First-principles data

At the r²SCAN level, Rh (fcc) sigma-9 (221)[1-10] symmetric tilt boundary containing Co (substituting for Rh 2.4 Å from the boundary plane, one solute atom per 0.87 nm²) (remark: this method missed its lab check) shows a dopant or impurity segregation energy, bulk Rh substitutional site as zero (negative if trapped) of 0.03 eV.